| formula | case | theory | remark | result |
|---|---|---|---|---|
| SiH2I2 adsorbate on the (101) surface of α-cristobalite SiO2 bearing 2.4 Me3SiO– and 2.4 OH groups per nm² | undissociated, 0.61 molecules/nm² | RPBE-D3//r²SCAN+rVV10 | not checked against measurements; one of several forms of this termination | adsorption energy (negative if bound) -0.44 eV |
| H-passivated Si(100)-2×1 with each dimer atom bonded to one H | reaction PH2(tBu) → PH(tBu)* + H* (opening one of the surface's Si-Si bonds; PH2(tBu) = (tert-butyl)phosphine), 1.18 nm² supercell | optB88-vdW//r²SCAN+rVV10 | not checked against measurements | reaction energy (from the separated reactants to the adsorbed products) -0.66 eV |